DFT results

With PET-OMat-S (machine-learned potential), we obtain for the (11-20) surface of SnSi3C2Ge2 (P3m1) (7.3 Å film) a surface energy γ of 0.70 J m⁻².

Calculations on Al5GaAs6(10-10) surface (P31m, no. 157) (6.1 Å film) with HSE06@PBE yield a calculated direct band gap of 1.992 eV.

With PBEsol, we obtain for In2CS(11-20) surface (R3m, no. 160) (5.7 Å film) an E_vac − E_VBM of 4.80 eV.

With optB86b-vdW, we obtain for InAlP2(1 0 0) surface (P-4m2, no. 115) (14.0 Å film) an electron affinity χ of 4.42 eV.